alpha-sodium hexafluoroarsenate, mobile holes (h⁺); HSE06 + SOC (remark: The holes are so heavy that they may hop rather than move in bands, which the calculation assumes); thermopower at 600 K for a doping level of 1e+18 cm⁻³: 982 uV/K; thermopower at 600 K for a doping level of 1e+19 cm⁻³: 784 uV/K; thermopower at 600 K for a doping level of 1e+20 cm⁻³: 585 uV/K; thermopower at 600 K for a doping level of 1e+21 cm⁻³: 387 uV/K
monoclinic Ba₂AlH₇ [C2/c], negative charge carriers (e⁻); r2SCAN + SOC; thermopower at 600 K for a doping level of 1e+18 cm⁻³: -687 uV/K; thermopower at 600 K for a doping level of 1e+19 cm⁻³: -489 uV/K; thermopower at 600 K for a doping level of 1e+20 cm⁻³: -293 uV/K; thermopower at 600 K for a doping level of 1e+21 cm⁻³: -109 uV/K
monoclinic Ag₂HgSiTe₂Se₂ [C2], negative charge carriers (e⁻); HSE06 + SOC; thermopower at 600 K for a doping level of 1e+18 cm⁻³: -351 uV/K; thermopower at 600 K for a doping level of 1e+19 cm⁻³: -179 uV/K; thermopower at 600 K for a doping level of 1e+20 cm⁻³: -109 uV/K
cubic Rb₃ScCl₆ [Fm3̄m], mobile holes (h⁺); r2SCAN + SOC; thermopower at 600 K for a doping level of 1e+18 cm⁻³: 802 uV/K; thermopower at 600 K for a doping level of 1e+19 cm⁻³: 603 uV/K; thermopower at 600 K for a doping level of 1e+20 cm⁻³: 405 uV/K; thermopower at 600 K for a doping level of 1e+21 cm⁻³: 205 uV/K
Mg2Al2Se5 [P-3m1], holes; HSE06 + SOC; thermopower at 600 K for a doping level of 1e+18 cm⁻³: 568 uV/K; thermopower at 600 K for a doping level of 1e+19 cm⁻³: 372 uV/K; thermopower at 600 K for a doping level of 1e+20 cm⁻³: 197 uV/K; thermopower at 600 K for a doping level of 1e+21 cm⁻³: 102 uV/K
rhombohedral magnesium orthovanadate [R3̄m], negative charge carriers (e⁻); r2SCAN + SOC (remark: The electrons are so heavy that they may hop rather than move in bands, which the calculation assumes); thermopower at 600 K for a doping level of 1e+18 cm⁻³: -877 uV/K; thermopower at 600 K for a doping level of 1e+19 cm⁻³: -678 uV/K; thermopower at 600 K for a doping level of 1e+20 cm⁻³: -480 uV/K; thermopower at 600 K for a doping level of 1e+21 cm⁻³: -281 uV/K
monoclinic Sr₂NbN₃ [C2/c], mobile holes (h⁺); r2SCAN + SOC; thermopower at 600 K for a doping level of 1e+18 cm⁻³: 744 uV/K; thermopower at 600 K for a doping level of 1e+19 cm⁻³: 546 uV/K; thermopower at 600 K for a doping level of 1e+20 cm⁻³: 350 uV/K; thermopower at 600 K for a doping level of 1e+21 cm⁻³: 163 uV/K
Ag2CdSnTe3S [Cm], holes; HSE06 + SOC; thermopower at 600 K for a doping level of 1e+18 cm⁻³: 532 uV/K; thermopower at 600 K for a doping level of 1e+19 cm⁻³: 348 uV/K; thermopower at 600 K for a doping level of 1e+20 cm⁻³: 191 uV/K; thermopower at 600 K for a doping level of 1e+21 cm⁻³: 92 uV/K
AgAlO2 [Pna21], holes; r2SCAN + SOC (remark: The undoped crystal's own electrons and holes change the coefficient by 10 μV/K or more up to 10¹⁸ per cm³ at 900 K, and the second set's often at heavier doping and lower temperature too. Those values hang on the gap, and on giving electrons and holes the same relaxation time. r2SCAN usually makes a gap too narrow. HSE06 gives these bands a gap of 2.35 eV); thermopower at 600 K for a doping level of 1e+18 cm⁻³: 822 uV/K; thermopower at 600 K for a doping level of 1e+19 cm⁻³: 624 uV/K; thermopower at 600 K for a doping level of 1e+20 cm⁻³: 426 uV/K; thermopower at 600 K for a doping level of 1e+21 cm⁻³: 236 uV/K
monoclinic Sr₂LaSbO₆ [P2₁/c], mobile holes (h⁺); HSE06 + SOC; thermopower at 600 K for a doping level of 1e+18 cm⁻³: 790 uV/K; thermopower at 600 K for a doping level of 1e+19 cm⁻³: 591 uV/K; thermopower at 600 K for a doping level of 1e+20 cm⁻³: 393 uV/K; thermopower at 600 K for a doping level of 1e+21 cm⁻³: 200 uV/K
orthorhombic LaCuMg₂S₄ [Cmcm], mobile holes (h⁺); r2SCAN + SOC; thermopower at 600 K for a doping level of 1e+18 cm⁻³: 640 uV/K; thermopower at 600 K for a doping level of 1e+19 cm⁻³: 443 uV/K; thermopower at 600 K for a doping level of 1e+20 cm⁻³: 256 uV/K; thermopower at 600 K for a doping level of 1e+21 cm⁻³: 106 uV/K
Y2(CN2)3 [C2/m], electrons; HSE06 + SOC; thermopower at 600 K for a doping level of 1e+18 cm⁻³: -651 uV/K; thermopower at 600 K for a doping level of 1e+19 cm⁻³: -453 uV/K; thermopower at 600 K for a doping level of 1e+20 cm⁻³: -254 uV/K; thermopower at 600 K for a doping level of 1e+21 cm⁻³: -68 uV/K
monoclinic Sb₄O₅Br₂ [P2₁/c], negative charge carriers (e⁻); HSE06 + SOC; thermopower at 600 K for a doping level of 1e+18 cm⁻³: -586 uV/K; thermopower at 600 K for a doping level of 1e+19 cm⁻³: -390 uV/K; thermopower at 600 K for a doping level of 1e+20 cm⁻³: -211 uV/K; thermopower at 600 K for a doping level of 1e+21 cm⁻³: -91 uV/K
Pb2Ti3O8 [C2/m], holes; r2SCAN + SOC; thermopower at 600 K for a doping level of 1e+18 cm⁻³: 556 uV/K; thermopower at 600 K for a doping level of 1e+19 cm⁻³: 359 uV/K; thermopower at 600 K for a doping level of 1e+20 cm⁻³: 175 uV/K; thermopower at 600 K for a doping level of 1e+21 cm⁻³: 53 uV/K
orthorhombic La₂SnO₂S₃ [Pnma], negative charge carriers (e⁻); r2SCAN + SOC; thermopower at 600 K for a doping level of 1e+18 cm⁻³: -523 uV/K; thermopower at 600 K for a doping level of 1e+19 cm⁻³: -327 uV/K; thermopower at 600 K for a doping level of 1e+20 cm⁻³: -156 uV/K; thermopower at 600 K for a doping level of 1e+21 cm⁻³: -94 uV/K
hexagonal boron nitride [P6̄m2], negative charge carriers (e⁻); r2SCAN + SOC; thermopower at 600 K for a doping level of 1e+18 cm⁻³: -748 uV/K; thermopower at 600 K for a doping level of 1e+19 cm⁻³: -550 uV/K; thermopower at 600 K for a doping level of 1e+20 cm⁻³: -353 uV/K; thermopower at 600 K for a doping level of 1e+21 cm⁻³: -169 uV/K
ruarsite (RuAsS) [P2₁/c], mobile holes (h⁺); HSE06 + SOC; thermopower at 600 K for a doping level of 1e+18 cm⁻³: 717 uV/K; thermopower at 600 K for a doping level of 1e+19 cm⁻³: 519 uV/K; thermopower at 600 K for a doping level of 1e+20 cm⁻³: 326 uV/K; thermopower at 600 K for a doping level of 1e+21 cm⁻³: 154 uV/K
tetragonal LiUO₂(AsO₄)·4H₂O [P4/n], mobile holes (h⁺); HSE06 + SOC (remark: The holes are so heavy that they may hop rather than move in bands, which the calculation assumes); thermopower at 600 K for a doping level of 1e+18 cm⁻³: 773 uV/K; thermopower at 600 K for a doping level of 1e+19 cm⁻³: 575 uV/K; thermopower at 600 K for a doping level of 1e+20 cm⁻³: 376 uV/K; thermopower at 600 K for a doping level of 1e+21 cm⁻³: 172 uV/K
orthorhombic SrThBr₆ [Pmma], negative charge carriers (e⁻); HSE06 + SOC; thermopower at 600 K for a doping level of 1e+18 cm⁻³: -645 uV/K; thermopower at 600 K for a doping level of 1e+19 cm⁻³: -447 uV/K; thermopower at 600 K for a doping level of 1e+20 cm⁻³: -252 uV/K; thermopower at 600 K for a doping level of 1e+21 cm⁻³: -76 uV/K
orthorhombic Sr₃WN₄ [Pmn2₁], negative charge carriers (e⁻); HSE06 + SOC; thermopower at 600 K for a doping level of 1e+18 cm⁻³: -590 uV/K; thermopower at 600 K for a doping level of 1e+19 cm⁻³: -393 uV/K; thermopower at 600 K for a doping level of 1e+20 cm⁻³: -202 uV/K; thermopower at 600 K for a doping level of 1e+21 cm⁻³: -60 uV/K
orthorhombic MgCd₂S₃ [Imm2], mobile holes (h⁺); HSE06 + SOC; thermopower at 600 K for a doping level of 1e+18 cm⁻³: 695 uV/K; thermopower at 600 K for a doping level of 1e+19 cm⁻³: 497 uV/K; thermopower at 600 K for a doping level of 1e+20 cm⁻³: 306 uV/K; thermopower at 600 K for a doping level of 1e+21 cm⁻³: 140 uV/K
tetragonal BaCu₂Se₂ [I4/mmm], mobile holes (h⁺); HSE06 + SOC; thermopower at 600 K for a doping level of 1e+18 cm⁻³: 577 uV/K; thermopower at 600 K for a doping level of 1e+19 cm⁻³: 382 uV/K; thermopower at 600 K for a doping level of 1e+20 cm⁻³: 214 uV/K; thermopower at 600 K for a doping level of 1e+21 cm⁻³: 124 uV/K
trigonal BaMg₂Sb₂ [P3̄m1], mobile holes (h⁺); HSE06 + SOC; thermopower at 600 K for a doping level of 1e+18 cm⁻³: 526 uV/K; thermopower at 600 K for a doping level of 1e+19 cm⁻³: 331 uV/K; thermopower at 600 K for a doping level of 1e+20 cm⁻³: 155 uV/K; thermopower at 600 K for a doping level of 1e+21 cm⁻³: 56 uV/K
YCuOSe [P4/nmm], holes; r2SCAN + SOC; thermopower at 600 K for a doping level of 1e+18 cm⁻³: 684 uV/K; thermopower at 600 K for a doping level of 1e+19 cm⁻³: 486 uV/K; thermopower at 600 K for a doping level of 1e+20 cm⁻³: 294 uV/K; thermopower at 600 K for a doping level of 1e+21 cm⁻³: 127 uV/K